Formula; Space group; Method; Refractive index along the b axis at 589 nm; c-axis refractive index at 589 nm; Refractive index at 589 nm normal to the bc plane
FePtSb6; C2/m; r2SCAN+rVV10 shifted to the HSE06 gap; 5.79; 6.07; 6.14